Simulation summary

## zincblende zinc(II) sulfide, point defect Pd(Zn)
r2SCAN results
distance from the Pd atom to its nearest neighbour, S (charge -2): 2.32 Å
displacement of the Pd atom from the lattice site (charge -2): 0.72 Å